DFT results

At the r2SCAN level, IrTi$_3$Sc$_2$ [R$\bar{3}$m, no. 166] shows a volume of 18.8 Å³ per atom.
According to PET-OMat-S (machine-learned potential), Al$_4$GaP$_4$Sb [R3m, no. 160] has a volume of 22.5 Å³ per atom.